| Compound | Space group | System | Functional | Remark | Result |
|---|---|---|---|---|---|
| CsCrTe2 | R3m | V_Te^{0} center (site 1 of 2), 28-atom supercell | PBEsol+DMFT | - | largest long-lived d-shell local moment in the paramagnetic state 3.993 Bohr magnetons; largest instantaneous d-shell magnetic moment 4.114 Bohr magnetons |
| α-elemental tin | - | Fe_Sn center, 3.12% Fe-doped | PBEsol+DMFT | - | largest long-lived d-shell local moment in the paramagnetic state 2.819 Bohr magnetons; largest instantaneous d-shell magnetic moment 2.941 Bohr magnetons |
| ZrVN2 | P3m1 | - | PBEsol+DMFT | doubtful: the run may have ended in a false, metastable or unconverged electronic or spin state | largest long-lived d-shell local moment in the paramagnetic state 1.859 Bohr magnetons; largest instantaneous d-shell magnetic moment 2.389 Bohr magnetons |
| rock salt cobalt monoxide | Fm-3m | - | PBEsol+DMFT | - | largest long-lived d-shell local moment in the paramagnetic state 2.859 Bohr magnetons; largest instantaneous d-shell magnetic moment 2.883 Bohr magnetons |
| Ni4Cu3 | I4/mmm | - | PBEsol+DMFT | - | largest long-lived d-shell local moment in the paramagnetic state 0.287 Bohr magnetons; largest instantaneous d-shell magnetic moment 1.013 Bohr magnetons; m*/m_band 2.109 |
| CoPt2Ni | Pmm2 | V_Co^{0} center, 32-atom supercell | PBEsol+DMFT | - | largest long-lived d-shell local moment in the paramagnetic state 1.499 Bohr magnetons; largest instantaneous d-shell magnetic moment 1.882 Bohr magnetons |
| W6Fe7 mu phase | - | - | PBEsol+DMFT | - | largest long-lived d-shell local moment in the paramagnetic state 0.608 Bohr magnetons; largest instantaneous d-shell magnetic moment 1.911 Bohr magnetons; m*/m_band 1.605 |
| Fe2CoNi3 | P-3m1 | - | PBEsol+DMFT | - | largest long-lived d-shell local moment in the paramagnetic state 1.770 Bohr magnetons; largest instantaneous d-shell magnetic moment 2.363 Bohr magnetons; m*/m_band 2.898 |
| Ti5TaCo4 | P4/mmm | - | PBEsol+DMFT | - | largest long-lived d-shell local moment in the paramagnetic state 0.500 Bohr magnetons; largest instantaneous d-shell magnetic moment 1.627 Bohr magnetons; m*/m_band 1.576 |
| Ta3NbC2N2 | Pmm2 | - | PBEsol+DMFT | - | largest long-lived d-shell local moment in the paramagnetic state 0.068 Bohr magnetons; largest instantaneous d-shell magnetic moment 1.638 Bohr magnetons; m*/m_band 1.026 |
| BaTi4O6 | P4/mmm | - | PBEsol+DMFT | - | largest long-lived d-shell local moment in the paramagnetic state 0.246 Bohr magnetons; largest instantaneous d-shell magnetic moment 1.461 Bohr magnetons |
| Fe7Co5Ni2 | P4/mmm | Pt substituting for Fe (site 4 of 4), 14.3% Pt | PBEsol+DMFT | - | largest long-lived d-shell local moment in the paramagnetic state 2.496 Bohr magnetons; largest instantaneous d-shell magnetic moment 2.725 Bohr magnetons |